Computed values

Calculations on the gas-phase dissociative electron attachment e⁻ + SnOF2 → SnOF⁻ + F with PBE0-D3(BJ)//ωB97X-D3(BJ) (remark: not checked against measurements) yield a thermodynamic energy threshold E_thr at 0 K of 0.62 eV.

Calculations on the gas-phase dissociative electron attachment e⁻ + AlMe2(SiCl3) → AlMe2 + SiCl3⁻ with r2SCAN-D4//ωB97X-D3(BJ) (remark: not checked against measurements) yield a thermodynamic energy threshold E_thr at 0 K of 0.24 eV.